Li5Ni4CoO10 in C2/m by r2SCAN+U -> saturation magnetisation μ_0M_s 0.28 T, spin polarization ratio at the Fermi level 100 %
CsCoSbCl6 in P312, #149 by r2SCAN+U+rVV10 -> saturation magnetisation μ_0M_s 0.12 T